Calculated properties

Q: What does r2SCAN+SOC give for tin-site antimony (Sb_Sn) in V₆SnGe (space group Pm3̄) (1 in 4)?
A: The density of states within about 0.4 eV of the Fermi level is 1.209 states/eV per atom.

Task: estimate the TM result for calcium-site gallium (Ga_Ca) (6-fold site) in Ca₅Ir₃O₁₂ (space group P6̄2m) (1 in 10).
Answer: density of states within about 0.4 eV of the Fermi level 0.535 states/eV per atom